Calculated properties

the aqueous cleavage of the Ge-O bond of Ge(OH)F2-OSiH3 (a cluster model of SiGe's oxide) by HF, 3 further explicit waters, etchant at 1 mol/L, an alternative to the lowest path found, associative path
functional: ωB97M-V/SMD//B3LYP-D4
remark: this method missed its lab check
largest free energy barrier at 25 °C measured from the reactants or any preceding minimum: 49.6 kJ/mol

aqueous conversion of [Hf(C2O4)(OH)(H2O)4]⁺ (capped trigonal prismatic, singlet, ligand bound by 2 carboxyl O) to [Hf(C2O4)(OH)(H2O)5]⁺ (dodecahedral, singlet, ligand bound by 2 carboxyl O), balanced by liquid water; ligand, in any protonation state: oxalate
functional: ωB97M-V/SMD//B3LYP-D4 with 12 explicit outer waters and a learned potential's vibrations
remark: not checked against measurements; unsure by about 10 kJ/mol
standard-state Gibbs free energy change (25 °C): 19.0 kJ/mol

the reaction RhH(PF3)4* → Rh(PF3)4* + H* on Rh(111) precovered with 5.7 NH per nm², 1.57 nm² cell
functional: optB88-vdW//rev-vdW-DF2
remark: the same calculation in rev-vdW-DF2 missed its lab check on clean surfaces' barriers; an adsorbed state may be short-lived
activation barrier relative to the adsorbed reactant: 0.10 eV

Ti2AlC (space group P63/mmc), Zr on Ti's site
functional: r²SCAN
remark: not checked against measurements
solution energy of Zr relative to bulk Zr and bulk Ti: 0.46 eV

amorphous oxide with a metal composition of In:Ga:Zn = 10:1:1, O atom (bonded to 3 In and 1 Ga; 2.89 Å from the defect) at interstitial H (charge -1; as H on metal; nearest metals In at 1.8 Å, Zn at 2.7 Å, In at 2.9 Å, In at 3.3 Å and Ga at 3.3 Å)
functional: r²SCAN
remark: not checked against measurements; a learned potential made the glass; the structure isn't a minimum in HSE06; usually not the lowest form at this charge; without the cell's charged background, about 0.2 eV higher per unit of positive charge; with the core hole its sign may differ
initial-state chemical shift of the O 1s binding energy from its mean in the defect-free film: 0.22 eV
initial-state ΔBE(O 1s) vs. the same atom without the defect: -0.32 eV

aqueous oxidation of the Ge-Ge bond of GeH3-GeH3 (a cluster model of germanium) by H2O2 with HF, 1 mol dm⁻³ preassociated etchant, 3 further water molecules treated explicitly, oxidation in one elementary step
functional: ωB97M-V/SMD//B3LYP-D4
remark: this method missed its lab check
electronic energy of the reactant complex relative to the isolated reactants: -16.0 kJ/mol
E_elec(PC) rel. to isolated reactants: -386.0 kJ/mol

orthorhombic Pca2_1 Hf0.5Zr0.5O2 with Al and Ti on 6.25% and 3.12% of the cation sites and compensating V_O on 1.56% of the O sites, fully relaxed, one Zr15Hf14Al2TiO63 special quasirandom structure (SQS), single-domain, x_1 along the long axis and x_3 along P, with P referenced to fluorite
functional: r²SCAN
remark: not checked against measurements
piezoelectric constant e33: -1.54 C/m²
piezoelectric constant e31: -2.48 C/m²
piezoelectric constant e32: -1.79 C/m²
piezoelectric constant e15: -0.36 C/m²
piezoelectric constant e24: 0.91 C/m²

IrCl(CO)3 adsorbed on Al/Ir-terminated IrAl(110) precovered with 5.9 Cl per nm², 1.02 nm² cell
functional: rev-vdW-DF2
remark: the layer rearranges into a higher form than its reference, and a lower one may exist; an adsorbed state may be short-lived
shortest adsorbate-to-substrate Ir–Al bond distance: 2.52 angstrom
shortest bond between an Ir atom of the adsorbate and an Ir atom of the surface: 2.87 angstrom
shortest adsorbate-to-substrate C–Ir bond distance: 2.04 angstrom
shortest adsorbate-to-substrate Cl–Ir bond distance: 2.54 angstrom
shortest adsorbate-to-substrate Cl–Al bond distance: 2.58 angstrom
longest Ir–C bond in the adsorbed species: 2.02 angstrom